Calculated properties

[MACE-MPA-0 (machine-learned potential)] Ti4MoBi (C2/m): E_f = -0.10 eV/atom
[PET-OMat-S (machine-learned potential)] ZnAlTa₁₀ (C2/m): E_f = -0.01 eV/atom
[DFT-PBEsol] Mg8ScPt6 (R-3): E_f = -0.72 eV/atom
[DFT (LDA)] PtCo₄Ir₂ (Imm2) (remark: doubtful: it includes the strain energy of another functional's geometry): E_f = 0.01 eV/atom
[r2SCAN+D4] ZnAg₆Au₅ (Immm) (remark: doubtful: it includes the strain energy of another functional's geometry): E_f = -0.09 eV/atom
[hybrid DFT (HSE06)] BiCuSr (P6̄m2) (remark: doubtful: it includes the strain energy of another functional's geometry): E_f = -0.64 eV/atom
[MACE-MPA-0 (machine-learned potential)] Bi₃Cs₃S₃Te₂Se (Cm): E_f = -0.72 eV/atom
[DFT-PBEsol] VPd (P4/mmm): E_f = -0.22 eV/atom